First-principles data

At the harmonic transition-state theory on optB88-vdW//rev-vdW-DF2 level, the reaction IrCl(CO)3* → Ir(CO)3* + Cl* on Si-terminated IrSi(011) (axes b < a < c) precovered with 7.6 CH3 per nm² (1.57 nm² cell) (remark: the same calculation in rev-vdW-DF2 missed its lab check on clean surfaces' barriers; an adsorbed state may be short-lived; the saddle has no imaginary mode on a rigid slab; the surface itself rearranges; the layer rearranges into a higher form than its reference, and a lower one may exist; may be too fast, as any rise to the separated fragments isn't counted) shows a 200 °C forward rate constant, log10(k/s⁻¹) of -5.9, a 300 °C forward rate constant, log10(k/s⁻¹) of -3.4 and a 400 °C forward rate constant, log10(k/s⁻¹) of -1.7.
At the r2SCAN level, H_i-Ca_Al in AlN (net spin 1 μB at charge +1 and 0 μB at charge 0) shows a ΔQ (+1/0) of 1.36 amu^½ Å and a largest atom displacement on changing charge state, +1/0 of 0.14 Å.
According to RPBE on r2SCAN geometries, Hf_i in amorphous Pd80Si20 (relaxed from the largest voids, mean over sites) (remark: not checked against measurements; a learned potential made the glass) has a solution energy with bulk hafnium as the reference state of -1.52 eV.
At the HSE06 ΔSCF on r2SCAN+rVV10 geometries level, an N atom (in C8H26N4Zr; bonded to H, 2 C and Zr; donating an H bond to O; one of 2 alike) of reacted Zr(NMe2)4 (turned into C8H26N4Zr (with H2 from the slab, on O)) on hydroxylated anatase TiO2 (001) facet with 4.7 singly coordinated OH groups per nm² (coverage 0.78 per nm²) (remark: its lab check passed, but had no case like this; the real surface's full reconstruction is left out; other products may be lower) shows a N 1s BE (vs. E_vac of the adsorbate-free surface, one-point calibration to experiment) of 405.09 eV.
At the DD-PBE0 on HSE06 geometries level, Pt_In in InP (charge +1, spin 1, about Cs symmetry, nucleus: P with 1 Pt at 2.36 Å and 3 In at 2.60 to 2.61 Å, 2.36 Å from the atom with the most spin) (remark: the ground state is unsure; the isotropic part lacks core polarization) shows a ³¹P Fermi contact hyperfine constant of 131 MHz and an axial hyperfine parameter b of phosphorus-31 (with A∥ = a + 2b) of 30.6 MHz.
According to ωB97M-V/SMD//B3LYP-D4 with 12 explicit outer waters, the aqueous half-reaction [GeCl3(OH)2]⁻ + 2 H⁺ + 2 e⁻ ⇌ [GeCl3]⁻ + 2 H2O (remark: the method's mean absolute error on like measurements is 0.19 V) has a standard reduction potential E° versus the standard hydrogen electrode of -0.01 V.
According to HISS, V_O in alpha-quartz GeO2 (net spin 0 μB at charge +2 and 1 μB at charge +1) (remark: one charge is never the lowest (negative U); one vibration describes it poorly; an unsure charge correction; from an extrapolated curve; such values missed their lab check) has an electron–phonon coupling strength (Huang–Rhys factor) in charge state +1, from the geometry of charge state +2 of 210.
According to RPBE on rescaled r2SCAN geometries, the bound F–vacancy pair, with the vacancy on the N site, in Nb2N [P-31m] (the lowest of the inequivalent N sites, F next to 6 Nb, including the vacancy's formation, F taken from F2 gas, removed N referred to the pure element) (remark: not checked against measurements) has a dissolution energy neglecting zero-point vibrations of 1.92 eV and a dissolution energy with r2SCAN zero-point correction of 1.94 eV.
At the r2SCAN+rVV10 on rescaled r2SCAN geometries level, the bound B–vacancy pair, with the vacancy on the Sc site, in ScAl [Pm-3m] (B next to 4 Al and 3 Sc, including the vacancy's formation, B taken from α-rhombohedral B, removed Sc referred to the pure element) (remark: not checked against measurements; a site further from the vacancy may bind it more) shows a dissolution energy neglecting zero-point vibrations of 2.71 eV.
At the r2SCAN+rVV10 level, a C atom (in C2H6Al; bonded to 3 H and Al) of the adsorbed product of the step AlHMe2 → AlMe2* + H* on bare (110)-oriented molybdenum surface (coverage 0.89 per nm²) (remark: the product may have lower forms) shows a C–H bond length of 1.09 Å, a C–Al bond length of 1.96 Å and a vertical distance above the highest heavy atom of the adsorbate-free surface of 3.9 Å.
At the r2SCAN on HSE06 geometries level, Co_La in hexagonal La2O3 (charge 0, spin 2, about Cs symmetry, nucleus: La with 7 O at 2.33 to 2.76 Å, 3.34 Å from the atom with the most spin, mean of 2 alike) (remark: hardly checked against measurements for such a metal; the isotropic part lacks core polarization) shows an A_iso(¹³⁹La) of 7.84 MHz and a lanthanum-139 axial hyperfine parameter b (with A∥ = a + 2b) of 1.27 MHz.
At the r2SCAN level, Ni_Si in 4H-SiC [P6_3mc] (4H polytype, hexagonal (h) Si site, charge -2, 2 unpaired electrons) shows a distance of the nickel atom from its nominal lattice position of 0.05 Å.
At the G0W0@ωB97X-D3(BJ)//ωB97X-D3(BJ) level, gaseous GaMe2(NSi2H6) (name: (disilylamido)dimethylgallium) (remark: not checked against measurements) shows a BE of occupied level 8 (levels counted from the highest, degeneracies grouped) of 13.2 eV, a BE of occupied level 9 (levels counted from the highest, degeneracies grouped) of 14.1 eV, a BE of occupied level 10 (levels counted from the highest, degeneracies grouped) of 14.2 eV, a BE of occupied level 11 (levels counted from the highest, degeneracies grouped) of 14.8 eV, a BE of occupied level 12 (levels counted from the highest, degeneracies grouped) of 17.1 eV and a BE of occupied level 13 (levels counted from the highest, degeneracies grouped) of 18.1 eV.
According to r2SCAN on HSE06 geometries, Si_Hf-F_O in monoclinic HfO2 [P2_1/c] (charge 0, spin 1/2, on the O site with 3 Hf at a mean 2.08 Å, about C1 symmetry) has a combined contribution of all fluorine atoms to the net spin magnetisation of 0.05 electrons, a combined contribution of all hafnium atoms to the net spin magnetisation of 0.05 electrons, a combined contribution of all oxygen atoms to the net spin magnetisation of 0.31 electrons and a combined contribution of all silicon atoms to the net spin magnetisation of 0.60 electrons.
At the HSE06 on r2SCAN geometries level, a Ga atom (bonded to 4 O; 3.10 Å from the defect) at an O vacancy with one H 4.1 Å away (charge -1; as H on metal; the missing O was bonded to 1 In and 2 Ga; the metals nearest to the vacant site are In at 1.6 Å, In at 1.6 Å, In at 2.9 Å, In at 3.2 Å and Ga at 3.5 Å) in amorphous indium gallium oxide with an atomic In:Ga ratio of 2:1 (remark: such values missed their lab check; a learned potential made the glass; metals trap two of the electrons, and in HSE06 such forms are almost never as stable as charge +1) shows a nuclear quadrupole coupling constant C_Q of ⁷¹Ga of 16.4 MHz.
At the HSE06 level, titanium on the aluminum site near the interface of a-Al2O3 on a-InGa3Zn2O8 (0.0 Å into the amorphous InGa3Zn2O8 from interface 1, at a site bonded to 5 O) (remark: one site in one model) shows a net spin magnetic moment in charge state +1 of 0.00 Bohr magnetons, a nearest-neighbour distance of the Ti atom (Ti–O), q = +1 of 1.826 Å and a q_IAO(Ti), charge state +1 of 1.59 e.